Simulation summary

| formula | case | functional | remark | ¹⁷O QCC (C_Q) [MHz] | η_Q |
|---|---|---|---|---|---|
| amorphous InGaZnO4 quenched at 3 K/ps | O atom (bonded to 2 In and 2 Ga at 2.01 to 2.34 Å), defect-free, quenched sample 8 | r2SCAN | such values missed their lab check; a learned potential made the glass | -1.77 | 0.61 |